## HfNi₃ intermetallic (R-3m, #166), r²SCAN geometry
LAK + Boltzmann transport with a constant relaxation time results
remark: the same calculation in r2SCAN missed its lab check on Hall coefficients for a constant mean free path; the mean Hall coefficient's sign depends on the scattering that is assumed; so anisotropic that a polycrystal's value can lie far from the mean
ordinary low-field Hall coefficient RH for B ∥ a at 295 K (negative for electrons): 11.0 ×10⁻¹⁰ m³/C
low-field ordinary RH (295 K, H ∥ c): 50.0 ×10⁻¹⁰ m³/C
ordinary ⟨RH⟩ (295 K, B → 0, orientation average): 24.0 ×10⁻¹⁰ m³/C